First-principles data

Within HSE06, MgAg₂SnSe₄ [I4̄2m] (remark: doubtful: it includes the strain energy of another functional's geometry) is found to have an E_f of -0.6 eV per atom.